Crystal & Case & Method & Remark & Result \\
\hline
Si$_{0.5}$Ge$_{0.5}$(001)-(2×1) at the Si in-plane lattice parameter (ε = −2.0%), otherwise clean & reaction SH* → S* + H* (decomposition of an adsorbed fragment; the group's H moves to a surface Si atom that is two bonds from its site) at the two atoms of one dimer (Si-SH and Si-H), 2.36 nm² supercell & transition-state theory on r2SCAN+rVV10 & this method missed its lab check on barriers; one random arrangement of the alloy; the reference surface relaxed to a lower form & log10 of the rate constant in s⁻¹ at 400 °C 8.2; log10 of the rate constant in s⁻¹ at 600 °C 9.2; log10 of the rate constant in s⁻¹ at 800 °C 9.8; log10 of the rate constant in s⁻¹ at 1000 °C 10.2 \\
β-Si3N4(0001) with 6.0 NH2 and 6.0 NH per nm² & etch step (*N)TiF3 + HCl(g) → *NH + TiClF3(g) (HCl breaking the last Ti-N back bond; once the site has reacted with 2 HF; Ti in place of the reacting Si atom; the site also has a dative bond to *NH; the site also has a dative bond to *NH2), 1.50 nm² cell & transition-state theory on rev-vdW-DF2//r2SCAN+rVV10 & r2SCAN+rVV10 missed its lab check on barriers; a higher saddle may lie on the way; a lower path may exist; a proton is already shared or passed in the adsorbed state; the reference surface relaxed to a lower form & log10 k (k in s⁻¹, reaction from the adsorbed state, 25 °C) -51.4; log10 k (k in s⁻¹, reaction from the adsorbed state, 250 °C) -23.5; log10 k (k in s⁻¹, reaction from the adsorbed state, 600 °C) -8.7 \\
amorphous SiO$_{2}$ surface with an OH density of 4.1 nm⁻² & etch step (*O)Si(OH)3 + H2O(g) → *OH + Si(OH)4(g) (H2O breaking the last Si-O back bond, with a neighbouring group of the surface as the proton's relay; once the site has reacted with 1 H2O), Si site with initial Si–O bond lengths of 1.61, 1.62, 1.63 and 1.64 Å, cell area 1.45 nm² & transition-state theory on RPBE//r2SCAN+rVV10 & r2SCAN+rVV10 missed its lab check on barriers; a higher saddle may lie on the way; one patch of a glass that a learned potential made; one site of one small amorphous model; the surface is metastable, as it has a lower form & log10 of the surface reaction rate constant in s⁻¹ at 25 °C, from the adsorbed state -10.2; log10 of the surface reaction rate constant in s⁻¹ at 250 °C, from the adsorbed state -0.7; log10 of the surface reaction rate constant in s⁻¹ at 600 °C, from the adsorbed state 4.2 \\
hydroxylated α-Al$_{2}$O$_{3}$(0001) (15.3 bridging OH nm⁻²) & reaction O-H* + In(NMe2)3 → O-In(NMe2)2* + HNMe2 (first ligand exchange), cell area 1.37 nm² & transition-state theory on HSE06-D3(BJ)//r2SCAN+rVV10 & r2SCAN+rVV10 missed its lab check on barriers; a barrierless path may exist; the products lie above the transition state & base-10 logarithm of the forward reaction rate constant (s⁻¹) from the adsorbed complex at 100 °C 7.3; base-10 logarithm of the forward reaction rate constant (s⁻¹) from the adsorbed complex at 200 °C 8.5; base-10 logarithm of the forward reaction rate constant (s⁻¹) from the adsorbed complex at 300 °C 9.2; base-10 logarithm of the forward reaction rate constant (s⁻¹) from the adsorbed complex at 400 °C 9.8 \\
hydroxylated bixbyite In2O3(111), with 3.4 bridging OH per nm² & reaction OH* + H2S → SH* + H2O (surface group's replacement), 1.78 nm² cell & transition-state theory on rev-vdW-DF2//r2SCAN+rVV10 & not checked against measurements; a barrierless path may exist; the product isn't quite the equation's; the saddle may be that of another motion & log10 k$_{int}$ (k$_{int}$ in s⁻¹, from an intermediate) at 100 °C 10.0; log10 k$_{int}$ (k$_{int}$ in s⁻¹, from an intermediate) at 200 °C 10.4; log10 k$_{int}$ (k$_{int}$ in s⁻¹, from an intermediate) at 300 °C 10.7; log10 k$_{int}$ (k$_{int}$ in s⁻¹, from an intermediate) at 400 °C 11.0 \\
fluorinated β-Ga$_{2}$O$_{3}$(010) slab with a terminal F density of 2.9 nm⁻² and a bridging F density of 8.7 nm⁻² & etch step *GaF2 + *O + HF(g) + H2O(g) → *GaF2-F + *O-H + H2O(g) (HF splitting its H-F bond over GaF2 and O, with H2O as the proton's relay), at a site with one Ga that starts bonded to F at 1.75, F at 1.99, O at 1.87, O at 1.87 and O at 2.05 Å, 1.37 nm² cell & transition-state theory on rev-vdW-DF2//r2SCAN+rVV10 & not checked against measurements; a barrierless path may exist; a higher saddle may lie on the way; the products lie above the transition state; the surface is metastable, as it has a lower form & log10 k (k in s⁻¹, reaction from the adsorbed state, 25 °C) -7.5; log10 k (k in s⁻¹, reaction from the adsorbed state, 250 °C) 1.3; log10 k (k in s⁻¹, reaction from the adsorbed state, 600 °C) 6.0 \\
bare Ge(100)-p(2×2), buckled-dimer reconstruction & reaction Ti(NMe2)3* → Ti(NMe2)2* + NMe2* (further dissociation; following Ti(NMe2)4 → Ti(NMe2)3* + NMe2*; the grafted Ti is bonded to one Ge of the surface), 1.28 nm² supercell & transition-state theory on RPBE//r2SCAN+rVV10 & not checked against measurements; the reference surface isn't in its lowest form & log10 of the rate constant in s⁻¹ at 100 °C -26.5; log10 of the rate constant in s⁻¹ at 200 °C -18.1; log10 of the rate constant in s⁻¹ at 300 °C -12.7; log10 of the rate constant in s⁻¹ at 400 °C -8.9 \\
otherwise H-covered Si(001)-2×1 & reaction C3H7* → H* + C3H6(g) (β-hydride elimination; the group's β H atom goes to the Si atom that bore the alkyl) at the two atoms of one dimer (Si-C3H7 and Si-H), 2.36 nm² cell & transition-state theory on HSE06-D3(BJ)//r2SCAN+rVV10 with a ωB97M-V cluster correction & not checked against measurements & log₁₀(k/s⁻¹) for barrier crossing at 400 °C -10.9; log₁₀(k/s⁻¹) for barrier crossing at 600 °C -5.3; log₁₀(k/s⁻¹) for barrier crossing at 800 °C -1.7; log₁₀(k/s⁻¹) for barrier crossing at 1000 °C 0.8 \\
amorphous Ta$_{2}$O$_{5}$ surface with an OH density of 4.7 nm⁻² & reaction O-H* + O-AlMe(OiPr)* → (O)2Al(OiPr)* + CH4 (later ligand exchange; following O-H* + AlMe2(OiPr) → O-AlMe(OiPr)* + CH4; the grafted Al is bonded to one O and one OH of the surface), 1.27 nm² supercell & transition-state theory on RPBE//r2SCAN+rVV10 & r2SCAN+rVV10 missed its lab check on barriers; may be largely strain; one patch of a glass that a learned potential made & log10 of the rate constant in s⁻¹ at 100 °C 0.8; log10 of the rate constant in s⁻¹ at 200 °C 3.2; log10 of the rate constant in s⁻¹ at 300 °C 4.8; log10 of the rate constant in s⁻¹ at 400 °C 5.9 \\
a-Si$_{2}$N$_{2}$O slab carrying 1.7 NH$_{2}$, 3.4 OH and 3.4 NH per nm² of surface & etch step (*NH)2(*O)Si(OH) + HF(g) + NH3(g) → (*NH)(*O)SiF(OH) + *NH2 + NH3(g) (HF breaking the Si-N back bond, with NH3 as the proton's relay), site: Si, initial bonds: O 1.62 Å, O 1.66 Å, N 1.70 Å, N 1.73 Å, bond broken: 1.73 Å, cell area: 1.18 nm² & transition-state theory on r2SCAN+rVV10 & this method missed its lab check on barriers; a higher saddle may lie on the way; a proton is already shared or passed in the adsorbed state; its edge-sharing tetrahedra may be unusually reactive; one patch of a glass that a learned potential made; one site of one small amorphous model; the surface is metastable, as it has a lower form & log10 k (k in s⁻¹, reaction from the adsorbed state, 25 °C) -7.6; log10 k (k in s⁻¹, reaction from the adsorbed state, 250 °C) 1.2; log10 k (k in s⁻¹, reaction from the adsorbed state, 600 °C) 5.9 \\
(-111) surface of β-ZrF$_{4}$ & ligand transfer F* + AlCl2(CH3) → Cl* + AlFCl(CH3), which hands Cl to a top Zr atom (originally bonded to 6 F), 1.80 nm² supercell & transition-state theory on ωB97M-V//r2SCAN+rVV10 & r2SCAN+rVV10 missed its lab check on barriers; a higher saddle may lie on the way; the products lie above the transition state & log10 of the surface reaction rate constant in s⁻¹ at 150 °C, from the adsorbed state 5.4; log10 of the surface reaction rate constant in s⁻¹ at 250 °C, from the adsorbed state 6.8; log10 of the surface reaction rate constant in s⁻¹ at 350 °C, from the adsorbed state 7.8 \\
bare Co(0001) & reaction Cl* + H* → HCl (ligand's removal by adsorbed hydrogen; following HCl → Cl* + H*), 0.84 nm² cell & transition-state theory on r2SCAN+rVV10 & not checked against measurements; the products lie above the transition state & log10 of the rate constant in s⁻¹ at 100 °C -12.7; log10 of the rate constant in s⁻¹ at 200 °C -6.8; log10 of the rate constant in s⁻¹ at 300 °C -3.0; log10 of the rate constant in s⁻¹ at 400 °C -0.3 \\
hydroxylated ZrO$_{2}$ (monoclinic) (-111), 4.5 bridging OH/nm^2 & reaction O-Zr(C5H5)(NMe2)2* → O-ZrH(C5H5)(NMe2)* + MeN=CH2 (β-hydride elimination; following O-H* + ZrCp(NMe2)3 → O-Zr(C5H5)(NMe2)2* + HNMe2; the grafted Zr is bonded to two O of the surface), 1.33 nm² supercell & transition-state theory on rev-vdW-DF2//r2SCAN+rVV10 & not checked against measurements; a lower path may exist; the saddle may be that of another motion & log10 of the rate constant in s⁻¹ at 100 °C -13.5; log10 of the rate constant in s⁻¹ at 200 °C -7.8; log10 of the rate constant in s⁻¹ at 300 °C -4.0; log10 of the rate constant in s⁻¹ at 400 °C -1.4 \\
clean AlN(10-10) & reaction GaCl3(g) → GaCl2* + Cl* (dissociative adsorption; GaCl2 goes to the N atom and Cl to the Al atom) at two top atoms that face each other across a trough (bare Al and bare N), 1.23 nm² cell & transition-state theory on rev-vdW-DF2//r2SCAN+rVV10 & r2SCAN+rVV10 missed its lab check on barriers; other bonds change too & log10 of the surface reaction rate constant in s⁻¹, starting from the adsorbed state, at 1100 °C 11.8; log10 of the surface reaction rate constant in s⁻¹, starting from the adsorbed state, at 1350 °C 12.0; log10 of the surface reaction rate constant in s⁻¹, starting from the adsorbed state, at 1600 °C 12.1 \\